First-principles data

* Au2CuSnTe4 (space group I-42m): HSE mean density of states in a window of roughly ±0.2 eV centred on EF 0.413 states/eV per atom, Hill-averaged shear modulus GH 15.52 GPa, Hill-averaged Young's modulus 42.41 GPa, c11 64.18 GPa, c12 45.03 GPa, c13 47.81 GPa